Calculated properties

Si adatom on the terminating Si layer of C40-structured TaSi₂(101̄0), lowest-energy surface reconstruction found within the (1×1) cell
functional: r2SCAN
remark: not checked against measurements; its lowest form is Si vacancy plus 2 × Si adatom; a lower path may exist; this form of the face wouldn't be stable in equilibrium
Vineyard attempt frequency across [010]: 30 THz
ν_imag at the saddle point (magnitude), across [010]: 3.1 THz

reaction MoO2(CH3C(O)CHC(CH2)O)(acac)* → MoO2(acac)* + CH3C(O)CHC(CH2)O* on Mo(111), acac: acetylacetonate
functional: rev-vdW-DF2
remark: this method puts whole depositions too far uphill
surface reaction energy ΔE, each adsorbate in its own cell: -0.48 eV

Si(110) with a monolayer of H (one on each outermost Si atom), etch step (*Si)(*SiH)2SiH + HF(g) → (*Si)(*SiH)2SiF + H2(g) (HF replacing H), simulation cell of 1.25 nm²
functional: HSE06-D3(BJ)//r2SCAN+rVV10
remark: its k-points omit Γ, so the gap may be too wide
calculated band gap of the thin slab before the reaction step, including surface states: 2.51 eV
E_HOMO (slab, before reaction, vs. vacuum): -5.54 eV
pre-reaction lowest unoccupied energy level of the slab with respect to vacuum: -3.03 eV
calculated HOMO–LUMO gap of the thin slab at the transition state, including surface states: 2.48 eV
calculated post-step slab gap (thin slab, incl. surface states, free of gaseous products): 2.51 eV
vacuum-referenced energy of the slab's highest occupied state after reaction and desorption of any volatile product: -5.70 eV

polar o-HfO₂ with 6.25% of the cations replaced by Sm and 1.56% of the O sites left vacant as compensation, stress-free, single Hf₃₀Sm₂O₆₃ special quasirandom structure, collective polarization reversal through the nonpolar tetragonal intermediate
functional: LDA
remark: the same calculation in r2SCAN+rVV10 missed its lab check; the tetragonal structure is distorted; real films switch at far lower fields
E_c,int from the path's maximum slope, forward direction: 15.1 MV/cm
intrinsic coercive field from max. dE/dP along the path, backward switching: 10.8 MV/cm

amorphous WO3 with 4.1 OH per nm² (a model of tungsten's native oxide), carrying the product of O-H* + Ru(EtCp)2 → O-Ru(EtCp)* + EtCpH, reaction Ru(EtCp)* + H2 → RuH(EtCp)* + H* (with that H on an atom that held the fragment), 1.46 nm² supercell, gas pressure 10 Pa
functional: transition-state theory on r2SCAN+rVV10
remark: not checked against measurements; may be too low, as electrons probably enter the slab's coarsely sampled conduction band; one patch of a glass that a learned potential made; the product can fall back, so it assumes a further step that takes 1 s
log₁₀ of the net reaction rate per surface site (s⁻¹) at 150 °C, side reactions ignored: -14.5
log₁₀ of the net reaction rate per surface site (s⁻¹) at 250 °C, side reactions ignored: -13.8
log₁₀ of the net reaction rate per surface site (s⁻¹) at 350 °C, side reactions ignored: -13.2
log₁₀ of the net reaction rate per surface site (s⁻¹) at 450 °C, side reactions ignored: -12.9

In-Zn-O in the amorphous phase (In:Zn at. ratio 1:2), In atom (bonded to 5 O; 2.70 Å from the defect) at interstitial H (charge +1; as a hydroxyl; nearest metals Zn at 2.4 Å, Zn at 2.6 Å, Zn at 2.6 Å, In at 2.7 Å and Zn at 2.8 Å)
functional: r2SCAN
remark: not checked against measurements; a learned potential made the glass; without the cell's charged background, about 0.2 eV higher per unit of positive charge; with the core hole its sign may differ
initial-state In 1s core-level binding energy shift relative to the In average in the defect-free film: 0.24 eV
initial-state indium 1s core-electron binding energy minus that of the same atom without the defect: 0.10 eV

In-Zn-O in the amorphous phase (In:Zn at. ratio 1:3), O atom (bonded to 3 In and 1 Zn; 3.58 Å from the defect) at an O vacancy holding two H (charge 0; as two H on metals; the missing O was bonded to 1 In and 3 Zn; nearest metals Zn at 2.1 Å, Zn at 2.1 Å, Zn at 2.3 Å, In at 2.3 Å and Zn at 3.2 Å)
functional: r2SCAN
remark: such values missed their lab check; a learned potential made the glass
nuclear quadrupole coupling constant C_Q of ¹⁷O: 3.26 MHz
EFG asymmetry parameter η: 0.83

bare Rh(111), C atom (bonded to 3 H and Si; one of 3 alike) of intact adsorbed SiMe3(OMe), coverage 1.01 per nm²
functional: r2SCAN ΔSCF on r2SCAN+rVV10 geometries
remark: its lab check passed, but had no case like this
C 1s XPS peak position on a Fermi-referenced binding-energy scale calibrated with one measured line: 283.80 eV

β-Si3N4(0001) with 6.0 NH2 and 6.0 NH per nm², reaction N-H* + ZrCl4 → N-ZrCl3* + HCl (first ligand exchange), 1.50 nm² cell
functional: ωB97M-V//r2SCAN+rVV10
remark: r2SCAN+rVV10 missed its lab check on barriers; a higher saddle may lie on the way
TS energy vs. separated reactants: -0.63 eV
E_a,rev (from an intermediate): 0.67 eV

gaseous PtBr2(CO)2, name: dibromodicarbonylplatinum
functional: ωB97M-V without VV10//ωB97X-D3(BJ)
remark: not checked against measurements
isotropic static electronic polarizability: 16.3 Å^3

the aqueous oxidation of the Si-H bond of Si(SiH3)(NH2)(OH)-H (a cluster model of silicon with nitrogen) by H2O2, 3 further explicit waters, etchant at 1 mol/L, multistep oxidation
functional: ωB97M-V/C-PCM//B3LYP-D4
remark: this method missed its lab check; probably too high, as this functional overestimates saddles with a long O-O bond
Gibbs energy of the third transition state relative to the separated reactants (H-O forms, Si-H breaks, O-O breaks and 2 H transfers, 25 °C): 76.7 kJ/mol

CF₃ on clean NiAl(110), undissociated, 1.08 molecules/nm²
functional: r2SCAN+rVV10
remark: at best metastable, as a reacted form is lower in r2SCAN+rVV10
net charge of the adsorbed species by Bader partitioning: -0.81 e
ΔΦ: 0.70 eV
adsorbate spin magnetic moment from Hirshfeld partitioning (absolute value): 0.00 Bohr magnetons